Formula; Case; Method; Remark; Molecular E_ads, negative for exothermic adsorption [eV]
a-SiO2 slab with 4.1 surface OH per nm²; tris(dimethylamino)silane adsorbed, supercell area of 1.45 nm²; r²SCAN+rVV10; "not checked against measurements; one patch of a glass that a learned potential made; the slab has a lower form"; -1.26
bare ruthenium(0001); "tetrakis(dimethylamido)hafnium adsorbed on a full inhibitor layer of ethanethiol (bound by EtSH → C2H5S* + ½ H2; 6.3 per nm²), supercell area of 1.57 nm²"; optB88-vdW//r²SCAN+rVV10; not checked against measurements; -0.78
bare TiN(100) slab; "(2,4-dimethylpentadienyl)(ethylcyclopentadienyl)ruthenium adsorbed on a full inhibitor layer of trimethoxy(propyl)silane (bound by Si(nPr)(OMe)3 → SiC5H13O2* + CH3O*; 1.7 per nm²), less one molecule per cell,, supercell area of 1.78 nm²"; rev-vdW-DF2//r²SCAN+rVV10; "not checked against measurements; its electronic state is in doubt"; -0.83
bare molybdenum(110); "tetrakis(dimethylamido)hafnium adsorbed on a full inhibitor layer of pyridine (bound by pyridine → C5H4N* + ½ H2; 4.6 per nm²), less one molecule per cell,, supercell area of 1.54 nm²"; optB88-vdW//r²SCAN+rVV10; not checked against measurements; -0.80
bare tungsten(110); "bis(cyclopentadienyl)dihydridomolybdenum adsorbed on a full inhibitor layer of butanethiol (bound by BuSH → C4H9* + S* + ½ H2; 2.7 per nm²), less one molecule per cell,, supercell area of 1.48 nm²"; rev-vdW-DF2//r²SCAN+rVV10; not checked against measurements; -2.49
a-Al2O3 slab with 7.2 surface OH per nm²; "MoO2Cl2 adsorbed on a full inhibitor layer of hexafluoroacetylacetone (enol) (bound by Hhfac + OH* → C5HO2F6* + H2O; 2.7 per nm²), less one molecule per cell,, supercell area of 1.11 nm²"; optB88-vdW//r²SCAN+rVV10; "not checked against measurements; one patch of a glass that a learned potential made; the slab has a lower form"; -0.77
amorphous Si3N4 with 4.3×10¹⁴ cm⁻² NH2 and 4.3×10¹⁴ cm⁻² NH; "bis(cyclopentadienyl)ruthenium adsorbed on a full inhibitor layer of acetic acid (bound by AcOH + NH2* → C2H3O2* + NH3; 4.3 per nm²), supercell area of 1.16 nm²"; HSE06-D3(BJ)//r²SCAN+rVV10; "not checked against measurements; one patch of a glass that a learned potential made; the slab has a lower form"; -0.81
bare Cu(111); "H2O adsorbed on a full inhibitor layer of ethanethiol (bound by EtSH → C2H5S* + ½ H2; 6.1 per nm²), 1.48 nm² cell"; optB88-vdW//r²SCAN+rVV10; r2SCAN+rVV10 missed its lab check on layers' densities and losses; -0.14